InAl4SbAs4 in R3m, +1% biaxial strain in the (11-20) plane by HSEsol+SOC → V/N 25.0 Å³ per atom
La-Sc compound La4Sc in R-3m, at 2 GPa by DFT (r2SCAN) → V/N 32.0 Å³ per atom